Calculated properties

Formula, Space group, Method, Band gap of the r2SCAN run from which G0W0 starts [eV]
NaLiLu2(NO3)8, P1, derived from DFT (r2SCAN), 3.65